According to r2SCAN+U, rhombohedral Rb3MoCl6 [R-3, #148] has a formation energy of -1.90 eV/atom.